{"compound": "Ru7Ga3", "space_group": "C2/m", "method": "MACE-MPA-0 (machine-learned potential)", "remark": "without LO-TO splitting", "highest phonon wavenumber at q = 0 (without LO–TO splitting) [cm-1]": 219}
{"compound": "Ni2CuPb", "space_group": "Fm-3m", "method": "PBEsol", "remark": "without LO-TO splitting", "highest phonon wavenumber at q = 0 (without LO–TO splitting) [cm-1]": 201}
{"compound": "LuAsSb", "space_group": "P4/nmm", "method": "PBEsol", "remark": "without LO-TO splitting", "highest phonon wavenumber at q = 0 (without LO–TO splitting) [cm-1]": 156}
{"compound": "Nb5MoRu4", "space_group": "P4/mmm", "method": "SevenNet-l3i5 (machine-learned potential)", "remark": "without LO-TO splitting", "highest phonon wavenumber at q = 0 (without LO–TO splitting) [cm-1]": 174}
{"compound": "Ti2MnRh2PdGa2", "space_group": "P-4m2", "method": "PBEsol", "remark": "without LO-TO splitting", "highest phonon wavenumber at q = 0 (without LO–TO splitting) [cm-1]": 304}
{"compound": "Rb2NaTa3Se9", "space_group": "P-3m1", "method": "SevenNet-0 (machine-learned potential)", "remark": "without LO-TO splitting", "highest phonon wavenumber at q = 0 (without LO–TO splitting) [cm-1]": 218}
{"compound": "Fe5Ni6Sn", "space_group": "C2/m", "method": "PBEsol", "remark": "without LO-TO splitting", "highest phonon wavenumber at q = 0 (without LO–TO splitting) [cm-1]": 322}
{"compound": "TiTaAl6", "space_group": "C2/m", "method": "PET-OMat-S (machine-learned potential)", "remark": "without LO-TO splitting", "highest phonon wavenumber at q = 0 (without LO–TO splitting) [cm-1]": 342}
{"compound": "Mg2Lu2Pt3", "space_group": "R-3m", "method": "PET-OMat-S (machine-learned potential)", "remark": "without LO-TO splitting", "highest phonon wavenumber at q = 0 (without LO–TO splitting) [cm-1]": 284}
{"compound": "LiScSe2", "space_group": "P3m1", "method": "HSE06", "remark": "without LO-TO splitting", "highest phonon wavenumber at q = 0 (without LO–TO splitting) [cm-1]": 376}
{"compound": "Cd3Pb2Se4Te", "space_group": "R3m", "method": "PBEsol", "remark": "without LO-TO splitting", "highest phonon wavenumber at q = 0 (without LO–TO splitting) [cm-1]": 184}
{"compound": "CTe2", "space_group": "Cmce", "system": "at 1.5 GPa", "method": "vdW-DF-C09", "remark": "without LO-TO splitting", "highest phonon wavenumber at q = 0 (without LO–TO splitting) [cm-1]": 967}
{"compound": "In2GeO", "space_group": "I-42d", "method": "SevenNet-l3i5 (machine-learned potential)", "remark": "without LO-TO splitting", "highest phonon wavenumber at q = 0 (without LO–TO splitting) [cm-1]": 246}
{"compound": "Ce2ZnNiN", "space_group": "P4/mmm", "method": "MACE-MPA-0 (machine-learned potential)", "remark": "without LO-TO splitting", "highest phonon wavenumber at q = 0 (without LO–TO splitting) [cm-1]": 473}
{"compound": "Tl2Al2Se3S", "space_group": "Pm", "method": "MACE-MPA-0 (machine-learned potential)", "remark": "without LO-TO splitting", "highest phonon wavenumber at q = 0 (without LO–TO splitting) [cm-1]": 446}
{"compound": "C3H20N4O10", "space_group": "Fmm2", "system": "under 1 GPa pressure", "method": "rVV10", "remark": "without LO-TO splitting", "highest phonon wavenumber at q = 0 (without LO–TO splitting) [cm-1]": 3390}